Formula  System  Theory  Remark  Hf 4f7/2 binding energy shift relative to the substrate peak [eV]  Hf 4f7/2 BE shift from the substrate line (initial-state part only) [eV]  Screening component of the substrate-referenced hafnium 4f7/2 binding-energy shift [eV]
fluorinated monoclinic HfO2(001) with 7.6 × 10¹⁴ bridging F atoms/cm²  surface Hf atom (bonded to 4 O and 2 F, and to O of the adsorbate; 1.0 Å below the adsorbate-free surface's top heavy atom) beside intact adsorbed acetic acid, surface concentration Γ = 0.95 nm⁻²  r2SCAN ΔSCF on r2SCAN+rVV10 geometries  its lab check passed, but had no case like this; one of several forms of this termination; the surface is metastable, as it has a lower form; less sure for a transition metal in a compound  0.29  0.00  0.29